Computed values

r2SCAN gives ThGa$_2$ [I4$_1$/amd] an incompressibility of 103 GPa.
r²SCAN+rVV10 predicts that ZnGaSbTe [R3m] has an incompressibility of 53 GPa.
r2SCAN gives Pt3SnBi5 [P31m] an incompressibility of 50 GPa.
r2SCAN predicts that Zr2AlGe [P21/m] has an incompressibility of 124 GPa.
r2SCAN predicts that Ti$_5$Mn$_4$Ag [P4/mmm] (no spin) has an incompressibility of 164 GPa.
r²SCAN+rVV10 gives In$_2$SbTe [P4/mmm] an incompressibility of 55 GPa.
r2SCAN gives HgCd2O3 [Immm] an incompressibility of 143 GPa.
r2SCAN gives Hf$_3$NbFe$_8$ [P3m1] an incompressibility of 151 GPa.
PBEsol predicts that Ti$_2$GeSi$_3$ [Pmmn] has an incompressibility of 135 GPa.
r2SCAN predicts that Gd3Ni6Al2 [Im-3m] has an incompressibility of 105 GPa.
r2SCAN gives Li$_2$Y$_2$Zn$_{15}$ [R$\bar{3}$m] an incompressibility of 85 GPa.
r2SCAN predicts that CaB$_4$O$_6$F$_2$ [P$\bar{1}$] has an incompressibility of 51 GPa.
r2SCAN gives SrLaIn [P6$_3$/mmc] an incompressibility of 35 GPa.
Experiment gives CuBr (F-43m) a bulk modulus of 38.7 GPa. r²SCAN+rVV10 predicts that zincblende CuBr has an incompressibility of 54 GPa.
r2SCAN gives La$_2$TaN$_3$ [C2/c] an incompressibility of 142 GPa.
r2SCAN gives Zr4Ir2N [Fd-3m] an incompressibility of 196 GPa.
r2SCAN predicts that Mg$_{14}$AlSn [P$\bar{6}$m2] has an incompressibility of 43 GPa.
r2SCAN gives Zr$_2$TiN$_3$ [P$\bar{3}$m1] an incompressibility of 267 GPa.
r2SCAN predicts that Ge$_2$ON$_2$ [Cmc2$_1$] has an incompressibility of 85 GPa.
r²SCAN+rVV10 gives Tl$_3$BS$_3$ [P2$_1$/m] an incompressibility of 24 GPa.
r2SCAN gives Mo$_2$OsB$_2$ [Pnnm] an incompressibility of 339 GPa.
r2SCAN gives L12 NbZn$_3$ an incompressibility of 137 GPa.
PBEsol gives Y$_2$SeS [R3m] an incompressibility of 93 GPa.
PBEsol gives mu-Nb$_7$Ni$_6$ an incompressibility of 217 GPa.